Pb<sub>3</sub>HgSe<sub>3</sub>Te in R3m; MACE-MPA-0 (machine-learned potential); formation energy: -0.39 eV/atom
BaNiCu2 in R3m; DFT-r2SCAN; formation energy: -0.01 eV/atom
LaAu<sub>4</sub> in I4/mmm; DFT (LDA) (remark: doubtful: it includes the strain energy of another functional's geometry); formation energy: -0.53 eV/atom
iron distannide in Fmmm; vdW-DF-cx (remark: doubtful: it includes the strain energy of another functional's geometry); formation energy: -0.11 eV/atom
chromium disilicide in P4/mmm; SCAN (remark: not the ground state; doubtful: it includes the strain energy of another functional's geometry); formation energy: -0.09 eV/atom [measured: CrSi2 (P6222): formation enthalpy -23.1 kcal/mol, or -0.334 eV/atom (298 K)]
TiIrRhGa in F-43m; MACE-MPA-0 (machine-learned potential); formation energy: -0.80 eV/atom
Bi2SSeTe in P21/m; vdW-DF2; formation energy: -0.35 eV/atom
Y<sub>3</sub>Sc<sub>3</sub>PtSi<sub>2</sub> in P-62m; DFT-PBEsol; formation energy: -0.77 eV/atom
Mo<sub>2</sub>Zn<sub>2</sub>C in P6<sub>3</sub>/mmc; DFT-PBEsol; formation energy: 0.05 eV/atom
Bi<sub>2</sub>Sb<sub>4</sub>O<sub>8</sub>Te in P-1; BEEF-vdW; formation energy: -1.17 eV/atom
MgCrTeO<sub>6</sub> in P312; DFT-HSE06; formation energy: -1.68 eV/atom
La2Ta3NbIr4 in C222; DFT-PBEsol; formation energy: -0.53 eV/atom